Simulation summary

## the aqueous cleavage of the Si-N bond of Si(NH2)2F-NHSiH3 (a cluster model of silicon nitride) by NH2OH (by its O), 3 further explicit waters, etchant at 1 mol/L, associative path
PBE0-D3(BJ)/SMD//B3LYP-D4 results
remark: this method missed its lab check
relative Gibbs energy of intermediate 4 (adduct, 25 °C, separated reactants taken as zero): -0.5 kJ mol⁻¹
Gibbs energy of the fifth transition state relative to the separated reactants (Si-O forms, 25 °C): 32.3 kJ/mol
free-energy difference at 25 °C (fifth intermediate, an adduct, minus separated reactants): -34.4 kJ mol⁻¹
G(Int6, adduct) − G(separated reactants) at 25 °C: 15.9 kJ mol⁻¹
Gibbs free energy of intermediate 7 (adduct) relative to the separated reactants at 25 °C: 8.8 kJ mol⁻¹
Gibbs energy of the eighth transition state relative to the separated reactants (Si-N breaks, 25 °C): 13.7 kJ/mol

## the aqueous cleavage of the Si-O bond of Si(OSiH3)F2-OSiH3 (a cluster model of SiO2) by water (helped by NH4⁺), 3 further explicit waters, etchant at 1 mol/L, associative path
r2SCAN-D4/SMD//B3LYP-D4 results
remark: this method missed its lab check
relative Gibbs energy of intermediate 4 (adduct, 25 °C, separated reactants taken as zero): 47.9 kJ mol⁻¹
relative Gibbs energy of TS4 (Si-O bond breaking, 25 °C, separated reactants set to zero): 52.2 kJ mol⁻¹
relative Gibbs energy of the post-reaction complex (25 °C, separated reactants as zero): 30.4 kJ mol⁻¹

## acid attack by aqueous H3O⁺ on the silicon nitride model cluster Si(NHSiH3)(NH2)2-NHSiH3 with hydrolysis of its Si–N bond, 3 additional explicit water molecules, 1 M etchant, associative mechanism
ωB97M-V/SMD//B3LYP-D4 results
remark: this method missed its lab check
relative Gibbs energy of intermediate 4 (adduct, 25 °C, separated reactants taken as zero): -37.6 kJ mol⁻¹
free-energy difference at 25 °C (fifth transition state, with Si–N cleavage, minus separated reactants): -27.7 kJ mol⁻¹
relative Gibbs energy of the post-reaction complex (25 °C, separated reactants as zero): -96.0 kJ mol⁻¹

## the aqueous cleavage of the Si-N bond of Si(NH2)3-NHSi(OH)3 (a cluster model of silicon nitride) by water, 3 further explicit waters, in pure water, associative path
r2SCAN-D4/SMD//B3LYP-D4 results
remark: this method missed its lab check
relative Gibbs energy of intermediate 4 (adduct, 25 °C, separated reactants taken as zero): -7.2 kJ mol⁻¹
free-energy difference at 25 °C (fifth transition state, with Si–N cleavage, minus separated reactants): 11.9 kJ mol⁻¹
relative Gibbs energy of the post-reaction complex (25 °C, separated reactants as zero): -82.8 kJ mol⁻¹

## H3PO4-assisted hydrolysis of the Si–O bond in the silicon oxynitride cluster model Si(NH2)2(OH)-OSiH3 in aqueous solution, 3 additional explicit water molecules, 1 M etchant, associative mechanism
ωB97M-V/SMD//B3LYP-D4 results
remark: this method missed its lab check
relative Gibbs energy of intermediate 4 (adduct, 25 °C, separated reactants taken as zero): -44.9 kJ mol⁻¹
free-energy difference at 25 °C (fifth transition state, with Si–O cleavage, minus separated reactants): -21.6 kJ mol⁻¹
free-energy difference at 25 °C (fifth intermediate, an adduct, minus separated reactants): -51.7 kJ mol⁻¹
Gibbs energy of the sixth transition state relative to the separated reactants (Si-O forms, 25 °C): -7.9 kJ/mol
G(Int6, adduct) − G(separated reactants) at 25 °C: -36.8 kJ mol⁻¹
Gibbs free energy of intermediate 7 (adduct) relative to the separated reactants at 25 °C: -28.4 kJ mol⁻¹

## H2O2-induced oxidation in water of the Ge–Si linkage in a GeH(OH)2–SiH3 cluster representing SiGe, 3 extra explicit H2O, [etchant] = 1 M, multistep oxidation pathway
ωB97M-V/SMD//B3LYP-D4 results
remark: this method missed its lab check
Gibbs energy of the fourth intermediate relative to the separated reactants (with the bond broken and nothing in its place, 25 °C): 15.0 kJ/mol
Gibbs energy of the fifth transition state relative to the separated reactants (Ge-O forms, O-O breaks and 3 H transfers, 25 °C): 77.3 kJ/mol
relative Gibbs energy of the post-reaction complex (25 °C, separated reactants as zero): -437.7 kJ mol⁻¹

## the aqueous cleavage of the Si-N bond of SiF3-N(SiH3)2 (a cluster model of silicon nitride) by water (helped by HF), 3 further explicit waters, etchant at 1 mol/L, associative path
PBE0-D3(BJ)/SMD//B3LYP-D4 results
remark: this method missed its lab check
relative Gibbs energy of intermediate 4 (adduct, 25 °C, separated reactants taken as zero): -7.2 kJ mol⁻¹
Gibbs energy of the fifth transition state relative to the separated reactants (Si-F breaks and 2 H transfers, 25 °C): 49.6 kJ/mol
free-energy difference at 25 °C (fifth intermediate, an adduct, minus separated reactants): 21.4 kJ mol⁻¹
G(TS6, Si-N breaking) − G(separated reactants) at 25 °C: 23.3 kJ mol⁻¹
relative Gibbs energy of the post-reaction complex (25 °C, separated reactants as zero): -10.2 kJ mol⁻¹

## tin silicate model compound Si(OH)3-OSn(OH)3 undergoing Si–O cleavage by H3PO4 in aqueous medium, 3 additional explicit water molecules, 1 M etchant, associative mechanism
PBE0-D3(BJ)/SMD//B3LYP-D4 results
remark: this method missed its lab check; includes the metal's uptake of water; the metal may hold too few waters; forms with a further bridge, which can be much lower, were left out
relative Gibbs energy of intermediate 4 (adduct, 25 °C, separated reactants taken as zero): 20.3 kJ mol⁻¹
relative Gibbs energy of the post-reaction complex (25 °C, separated reactants as zero): -32.7 kJ mol⁻¹

## aqueous-phase silicon–nitrogen bond hydrolysis assisted by H3PO4 in silicon nitride modeled as the Si(NH2)F2-N(SiH3)2 cluster, 3 additional explicit water molecules, 1 M etchant, associative mechanism
LC-ωPBE-D3(BJ)/SMD//B3LYP-D4 results
remark: this method missed its lab check
relative Gibbs energy of intermediate 4 (adduct, 25 °C, separated reactants taken as zero): -24.8 kJ mol⁻¹
Gibbs free energy of TS5 (H transfer) relative to the separated reactants at 25 °C: 11.0 kJ mol⁻¹
free-energy difference at 25 °C (fifth intermediate, an adduct, minus separated reactants): -14.9 kJ mol⁻¹
G(TS6, Si-N breaking) − G(separated reactants) at 25 °C: 20.5 kJ mol⁻¹
relative Gibbs energy of the post-reaction complex (25 °C, separated reactants as zero): -51.4 kJ mol⁻¹

## the aqueous cleavage of the Si-N bond of Si(NH2)2F-NHSiH3 (a cluster model of silicon nitride) by water (helped by NH3), 3 further explicit waters, etchant at 1 mol/L, associative path
ωB97M-V/C-PCM//B3LYP-D4 results
remark: this method missed its lab check
relative Gibbs energy of intermediate 4 (adduct, 25 °C, separated reactants taken as zero): 26.9 kJ mol⁻¹
free-energy difference at 25 °C (fifth transition state, with Si–N cleavage, minus separated reactants): 40.1 kJ mol⁻¹
relative Gibbs energy of the post-reaction complex (25 °C, separated reactants as zero): -37.5 kJ mol⁻¹

## Si-N bond breaking by HF + H3O⁺ (aqueous, SiO_xN_y cluster model Si(OSiH3)(NH2)2-NHSiH3), 3 more waters included explicitly, 1 mol dm⁻³ etchant with its components already associated, proceeds associatively
r2SCAN-D4/SMD//B3LYP-D4 results
remark: this method missed its lab check
relative Gibbs energy of intermediate 4 (adduct, 25 °C, separated reactants taken as zero): -80.8 kJ mol⁻¹
Gibbs free energy of the fifth transition state (2 H transfers) relative to the separated reactants at 25 °C: -83.7 kJ mol⁻¹
free-energy difference at 25 °C (fifth intermediate, an adduct, minus separated reactants): -126.9 kJ mol⁻¹
G(TS6, Si-N breaking) − G(separated reactants) at 25 °C: -107.5 kJ mol⁻¹
relative Gibbs energy of the post-reaction complex (25 °C, separated reactants as zero): -133.3 kJ mol⁻¹

## Ge–O bond-breaking reaction in the etching of SiGe oxide by aqueous HF with H3O⁺, modeled by the Ge(OH)2F-OSiH3 cluster, 3 more waters included explicitly, 1 mol dm⁻³ etchant with its components already associated, proceeds associatively
ωB97M-V/SMD//B3LYP-D4 results
remark: this method missed its lab check
relative Gibbs energy of intermediate 4 (adduct, 25 °C, separated reactants taken as zero): 5.1 kJ mol⁻¹
free-energy difference at 25 °C (fifth intermediate, an adduct, minus separated reactants): 16.5 kJ mol⁻¹
G(TS6, Ge-O breaking) − G(separated reactants) at 25 °C: 31.6 kJ mol⁻¹
relative Gibbs energy of the post-reaction complex (25 °C, separated reactants as zero): 15.6 kJ mol⁻¹

## splitting of Si(OH)F2-OSiH3 (model cluster for SiO2) at its Si–O bond by aqueous HF with two etchant molecules taking part, 3 more waters included explicitly, 1 mol dm⁻³ etchant with its components already associated, proceeds associatively
LC-ωPBE-D3(BJ)/SMD//B3LYP-D4 results
remark: this method missed its lab check
relative Gibbs energy of intermediate 4 (adduct, 25 °C, separated reactants taken as zero): 8.2 kJ mol⁻¹
free-energy difference at 25 °C (fifth intermediate, an adduct, minus separated reactants): -10.0 kJ mol⁻¹
Gibbs energy of the sixth transition state relative to the separated reactants (Si-O breaks and H transfer, 25 °C): 26.0 kJ/mol
relative Gibbs energy of the post-reaction complex (25 °C, separated reactants as zero): -6.0 kJ mol⁻¹

## aqueous cleavage of the Si-N bond of Si(SiH3)(NH2)2-NHSiH3 (a cluster model of silicon-rich nitride) by HF with H3O⁺, 3 more waters included explicitly, 1 mol dm⁻³ etchant with its components already associated, proceeds associatively
ωB97M-V/C-PCM//B3LYP-D4 results
remark: this method missed its lab check
relative Gibbs energy of intermediate 4 (adduct, 25 °C, separated reactants taken as zero): -121.8 kJ mol⁻¹
free-energy difference at 25 °C (fifth transition state, with Si–N cleavage, minus separated reactants): -112.4 kJ mol⁻¹
relative Gibbs energy of the post-reaction complex (25 °C, separated reactants as zero): -139.9 kJ mol⁻¹

## aqueous cleavage of the Si-N bond of Si(NH2)3-NH2 (a cluster model of silicon nitride) by water (helped by acetic acid), 3 additional explicit water molecules, 1 M etchant, associative mechanism
ωB97M-V/SMD//B3LYP-D4 results
remark: this method missed its lab check
relative Gibbs energy of intermediate 4 (adduct, 25 °C, separated reactants taken as zero): -61.2 kJ mol⁻¹
free-energy difference at 25 °C (fifth intermediate, an adduct, minus separated reactants): -63.7 kJ mol⁻¹
relative Gibbs energy of TS4 (Si-N bond breaking, 25 °C, separated reactants set to zero): -26.4 kJ mol⁻¹
relative Gibbs energy of the post-reaction complex (25 °C, separated reactants as zero): -101.5 kJ mol⁻¹

## aqueous-phase Si–N bond cleavage by H2O, aided by ethylenediamine, in the SiN_x model cluster SiF3-NHSiH3, 3 additional explicit water molecules, 1 M etchant, associative mechanism
LC-ωPBE-D3(BJ)/SMD//B3LYP-D4 results
remark: this method missed its lab check
relative Gibbs energy of intermediate 4 (adduct, 25 °C, separated reactants taken as zero): -24.2 kJ mol⁻¹
relative Gibbs energy of the post-reaction complex (25 °C, separated reactants as zero): -76.3 kJ mol⁻¹

## Si–N bond cleavage in Si(OSiH3)(NH2)2-NHSiH3 (silicon oxynitride cluster model) via acid hydrolysis with H3O⁺ in water, 3 additional explicit water molecules, 1 M etchant, associative mechanism
ωB97M-V/C-PCM//B3LYP-D4 results
remark: this method missed its lab check
relative Gibbs energy of intermediate 4 (adduct, 25 °C, separated reactants taken as zero): -35.5 kJ mol⁻¹
Gibbs free energy of the fifth transition state (3 H transfers) relative to the separated reactants at 25 °C: -1.2 kJ mol⁻¹
free-energy difference at 25 °C (fifth intermediate, an adduct, minus separated reactants): -76.9 kJ mol⁻¹
G(TS6, Si-N breaking) − G(separated reactants) at 25 °C: -53.6 kJ mol⁻¹
relative Gibbs energy of the post-reaction complex (25 °C, separated reactants as zero): -99.1 kJ mol⁻¹

## cleavage of the Si–Sn bond by aqueous OH⁻ in the SiF3-SnH3 cluster model of SiGeSn, 3 additional explicit water molecules, 1 M etchant, associative mechanism
r2SCAN-D4/SMD//B3LYP-D4 results
remark: this method missed its lab check
Gibbs energy of the fourth intermediate relative to the separated reactants (with the bond broken and a new group on the center, 25 °C): -83.5 kJ/mol
Gibbs free energy of TS5 (H transfer) relative to the separated reactants at 25 °C: -78.1 kJ mol⁻¹
relative Gibbs energy of the post-reaction complex (25 °C, separated reactants as zero): -158.6 kJ mol⁻¹

## aqueous-phase silicon–nitrogen bond hydrolysis assisted by H2SO4 in silicon nitride modeled as the Si(NH2)2(OH)-NHSiH3 cluster, 3 more waters included explicitly, 1 mol dm⁻³ etchant with its components already associated, proceeds associatively
ωB97M-V/C-PCM//B3LYP-D4 results
remark: this method missed its lab check
relative Gibbs energy of intermediate 4 (adduct, 25 °C, separated reactants taken as zero): -48.6 kJ mol⁻¹
free-energy difference at 25 °C (fifth transition state, with Si–N cleavage, minus separated reactants): -45.5 kJ mol⁻¹
relative Gibbs energy of the post-reaction complex (25 °C, separated reactants as zero): -133.7 kJ mol⁻¹

## the aqueous cleavage of the Si-N bond of Si(NH2)2F-NH2 (a cluster model of silicon nitride) by OH⁻, 3 further explicit waters, etchant at 1 mol/L, associative path
LC-ωPBE-D3(BJ)/SMD//B3LYP-D4 results
remark: this method missed its lab check
relative Gibbs energy of intermediate 4 (adduct, 25 °C, separated reactants taken as zero): -2.5 kJ mol⁻¹
relative Gibbs energy of the post-reaction complex (25 °C, separated reactants as zero): -33.8 kJ mol⁻¹

## the aqueous cleavage of the Si-O bond of Si(OSiH3)F2-OSiH3 (a cluster model of SiO2) by water (helped by HF), 3 further explicit waters, etchant at 1 mol/L, associative path
PBE0-D3(BJ)/SMD//B3LYP-D4 results
remark: this method missed its lab check
relative Gibbs energy of intermediate 4 (adduct, 25 °C, separated reactants taken as zero): 59.8 kJ mol⁻¹
relative Gibbs energy of TS4 (Si-O bond breaking, 25 °C, separated reactants set to zero): 61.7 kJ mol⁻¹
relative Gibbs energy of the post-reaction complex (25 °C, separated reactants as zero): 35.2 kJ mol⁻¹

## neutral aqueous hydrolysis of Ge(OH)F2–OGe(OH)3 (a cluster mimicking GeO2) at the Ge–O bond, associative reaction in pure water with 3 more waters included explicitly
PBE0-D3(BJ)/SMD//B3LYP-D4 results
remark: this method missed its lab check
relative Gibbs energy of intermediate 4 (adduct, 25 °C, separated reactants taken as zero): 11.3 kJ mol⁻¹
free-energy difference at 25 °C (fifth transition state, with Ge–O cleavage, minus separated reactants): 12.1 kJ mol⁻¹
relative Gibbs energy of the post-reaction complex (25 °C, separated reactants as zero): -7.4 kJ mol⁻¹

## the aqueous cleavage of the Si-N bond of SiF3-N(SiH3)2 (a cluster model of silicon nitride) by water (helped by F⁻), 3 further explicit waters, etchant at 1 mol/L, associative path
ωB97M-V/SMD//B3LYP-D4 results
remark: this method missed its lab check
relative Gibbs energy of intermediate 4 (adduct, 25 °C, separated reactants taken as zero): -21.2 kJ mol⁻¹
free-energy difference at 25 °C (fifth intermediate, an adduct, minus separated reactants): 15.2 kJ mol⁻¹
relative Gibbs energy of the post-reaction complex (25 °C, separated reactants as zero): -31.4 kJ mol⁻¹

## Si-O bond breaking by HF + H3O⁺ (aqueous, SiO_xN_y cluster model Si(NH2)3-OSiH3), 3 more waters included explicitly, 1 mol dm⁻³ etchant with its components already associated, proceeds associatively
ωB97M-V/C-PCM//B3LYP-D4 results
remark: this method missed its lab check
relative Gibbs energy of intermediate 4 (adduct, 25 °C, separated reactants taken as zero): -87.7 kJ mol⁻¹
Gibbs free energy of TS5 (H transfer) relative to the separated reactants at 25 °C: -80.5 kJ mol⁻¹
free-energy difference at 25 °C (fifth intermediate, an adduct, minus separated reactants): -80.2 kJ mol⁻¹
G(TS6, Si-O breaking) − G(separated reactants) at 25 °C: -80.3 kJ mol⁻¹
relative Gibbs energy of the post-reaction complex (25 °C, separated reactants as zero): -163.1 kJ mol⁻¹

## splitting in aqueous solution, by the F⁻ anion with the NH4⁺ cation, of the Si–N bond in the Si(NH2)2(OH)-NHSiH3 cluster used to model silicon nitride, 3 more waters included explicitly, 1 mol dm⁻³ etchant with its components already associated, proceeds associatively
PBE0-D3(BJ)/SMD//B3LYP-D4 results
remark: this method missed its lab check
relative Gibbs energy of intermediate 4 (adduct, 25 °C, separated reactants taken as zero): 18.7 kJ mol⁻¹
free-energy difference at 25 °C (fifth transition state, with Si–N cleavage, minus separated reactants): 27.3 kJ mol⁻¹
relative Gibbs energy of the post-reaction complex (25 °C, separated reactants as zero): -31.4 kJ mol⁻¹

## the aqueous cleavage of the Y-O bond of Y(OH)2(H2O)-OY(OH)2(H2O) (a cluster model of Y2O3) by H3PO4, 3 further explicit waters, etchant at 1 mol/L, a path on which the metal first binds the new group
ωB97M-V/C-PCM//B3LYP-D4 results
remark: this method missed its lab check; includes the metal's uptake of water; the metal may hold too few waters; forms with a further bridge, which can be much lower, were left out
Gibbs energy of the fourth intermediate relative to the separated reactants (with the bond whole and a new group other than water on the metal, 25 °C): -171.7 kJ/mol
free-energy difference at 25 °C (fifth transition state, with Y–O cleavage, minus separated reactants): -100.7 kJ mol⁻¹
relative Gibbs energy of the post-reaction complex (25 °C, separated reactants as zero): -101.4 kJ mol⁻¹

## the aqueous cleavage of the Si-N bond of Si(OSiH3)(NH2)2-NHSiH3 (a cluster model of silicon oxynitride) by water (helped by H3PO4), 3 further explicit waters, etchant at 1 mol/L, associative path
PBE0-D3(BJ)/SMD//B3LYP-D4 results
remark: this method missed its lab check
relative Gibbs energy of intermediate 4 (adduct, 25 °C, separated reactants taken as zero): -46.2 kJ mol⁻¹
free-energy difference at 25 °C (fifth transition state, with Si–O cleavage, minus separated reactants): -19.5 kJ mol⁻¹
free-energy difference at 25 °C (fifth intermediate, an adduct, minus separated reactants): -49.4 kJ mol⁻¹
Gibbs energy of the sixth transition state relative to the separated reactants (2 H transfers, 25 °C): -16.7 kJ/mol
G(Int6, adduct) − G(separated reactants) at 25 °C: -19.0 kJ mol⁻¹
Gibbs energy of the seventh transition state relative to the separated reactants (H transfer, 25 °C): -16.3 kJ/mol